| compound | space group | functional | remark | energy of mixing from CsRb2Ag3As2 and CsRb2Ag3P2 in the R-3m structure [meV/atom] |
|---|---|---|---|---|
| CsRb2Ag3AsP | R3m | PBEsol+D3(BJ) | doubtful: it includes the strain energy of another functional's geometry | -0.513 |